Computed values

| compound | space group | system | theory | remark | result | expt. |
|---|---|---|---|---|---|---|
| MoSSe | P-3m1 | As substituting for Se, 1 in 8 | PBE+D3(BJ) | - | lattice constant a 3.222 Å; lattice constant c 12.22 Å; mean distance from the doped site to its 3 nearest neighbours 2.553 Å; change in volume per atom -0.937 % | - |
| Hf2SnSiO8 | I-4m2 | - | r2SCAN | - | volume 11.9 Å³/atom | - |
| tetragonal Al5P3Sb2 | I-4m2, tetragonal | neutral V(Sb) center, 30 atoms/cell | PBEsol | - | mean outward shift of the defect site's first shell of neighbours -0.381 Å; largest shift of a host atom 0.466 Å | - |
| monoclinic YCl3 | C2/m, monoclinic | sheet, 1L nanosheet | HSE06@PBE | - | theoretical band gap 6.64 eV | - |
| rhombohedral TiNbC2 | R-3m, rhombohedral | B(C) center, 1 out of 14 | PBE | - | density of states within about 0.4 eV of the Fermi level 0.315 states/eV per atom | - |
| rhombohedral MgZnSnGeO6 | R3, rhombohedral | - | PBEsol | - | hole mass (harmonic mean over directions) 2.341 m_e; energy of mixing from MgZnSn2O6 and MgZnGe2O6 in the R3 structure 8.242 meV/atom | - |
| ScInAlN3 | P3m1 | (11-20) surface, 7.8 Å film | PBEsol | - | mean distance to the nearest neighbour 2.062 Å; distance between the film's outermost nuclei 6.530 Å; shortest distance between two atoms 1.897 Å | - |
| trigonal MgBeZn4Se6 | P3m1, trigonal | In(Zn) center (site 1 of 4), 1 out of 12 | PBEsol | doubtful: the moment doesn't fit the electron count, so bands are partly filled on this k-mesh | theoretical widest gap near the Fermi level 1.132 eV; theoretical gap between filled and empty levels 0.000 eV | - |
| hexagonal Zr2TaNbN4 | P-6m2, hexagonal | neutral Ta(Nb) center, 32 atoms/cell | PBE | - | density of states within about 0.4 eV of the Fermi level 0.379 states/eV per atom | - |
| (001)-oriented cubic SnOS surface | P213, cubic | 5.7 Å thick film | PBEsol | - | ionization energy 6.01 eV | - |
| hexagonal KMo2AgC2 | P-6m2, hexagonal | neutral V(C) center, 24 atoms/cell | r²SCAN+rVV10 | - | density of states within about 0.4 eV of the Fermi level 0.607 states/eV per atom | - |
| monoclinic SrAl4O7 | C2/c, monoclinic | neutral Sr(i) center, 24 atoms/cell | HSE06@PBE | - | theoretical widest gap near the Fermi level 3.494 eV; theoretical gap between filled and empty levels 3.494 eV | SrAl4O7 (C2/c): optical gap 5.11 eV (powder, doped with 15% Dy3+, combustion synthesis, UV absorption) |
| CaF2 | Fm-3m | neutral F vacancy, 24-atom cell, F-rich | LDA | - | formation energy 7.11 eV | - |
| (001)-oriented B1 AgCl surface | - | 13.6 Å thick film | TPSS | - | electron affinity 4.27 eV | AgCl (Fm-3m): electron affinity 3 eV |
| cubic SnGe5N8 | F-43m, cubic | - | PBE | - | theoretical widest gap near the Fermi level 1.378 eV; theoretical gap between filled and empty levels 1.378 eV | - |
| (110)-oriented monoclinic W3Ge2Si4 surface | C2/m, monoclinic | 7.6 Å thick film | PBE+SOC | - | theoretical band gap 0.00 eV | - |
| CsKTe3 | Cmc21 | (110) surface, 6.9 Å film | PW91 | doubtful: it includes the strain energy of another functional's geometry | surface energy 0.17 J/m2 | - |
| cubic TaRu3 | Pm-3m, cubic | - | PBE | - | density of states within about 0.4 eV of the Fermi level 1.114 states/eV per atom | - |
| LaMn2Si2 | I4/mmm | - | PBE | - | formation energy -0.55 eV/atom | - |
| AuGa | - | (001) film, thickness ≈ 9 Å, In substituted for the outermost Ga | r2SCAN | doubtful | work function 4.24 eV | - |
| (001)-oriented orthorhombic NiSi surface | Pmmn, orthorhombic | 14.0 Å thick film | r2SCAN | - | density of states within about 0.2 eV of the Fermi level 0.359 states/eV per atom | - |
| BaReH9 | P63/mmc | - | PBEsol+SOC | - | theoretical band gap 3.30 eV | - |
| WRuO4 | Cmmm | - | PBEsol | - | density of states within about 0.2 eV of the Fermi level 0.468 states/eV per atom | - |
| 2H-CuInO2 | P63/mmc | (11-20) surface, 8.4 Å film | MACE-MPA-0+D3(BJ) (machine-learned potential) | - | surface energy 1.13 J/m2 | - |
| orthorhombic Na3P | Immm, orthorhombic | - | PBE0@PBE | - | theoretical band gap 1.91 eV | - |
| orthorhombic WRuIr2O8 | Cmmm, orthorhombic | - | PBE | - | density of states within about 0.4 eV of the Fermi level 0.398 states/eV per atom | - |
| rhombohedral CaB2PtO6 | R-3, rhombohedral | Si(B) center, 12.5% Si-doped | PBE | - | lattice constant a 4.880 Å; lattice constant c 16.25 Å; mean distance from the doped site to its 3 nearest neighbours 1.679 Å; change in volume per atom 1.815 % | - |
| BiSbSeTe2 | R3m | - | LDA | doubtful: it includes the strain energy of another functional's geometry | formation energy -0.21 eV/atom | - |
| monoclinic B8P3N5 | Cm, monoclinic | - | PBEsol | - | hole mass (harmonic mean over directions) 0.318 m_e; energy of mixing from BN and BP in the P63mc structure 474.9 meV/atom | - |
| (100)-oriented orthorhombic GaAlN2 surface | Pmn21, orthorhombic | 4.8 Å thick film | HSE06@PBE | - | ionization energy 6.34 eV | - |
| trigonal FePtNi | P3m1, trigonal | - | PBEsol | - | net magnetic moment 1.24 μB/atom | - |
| rhombohedral Ta2C | R-3m, rhombohedral | - | SevenNet-0 (machine-learned potential) | - | formation energy -0.61 eV/atom | Ta2C (cph metal sublattice): formation enthalpy -210 kJ/mol (298 K) |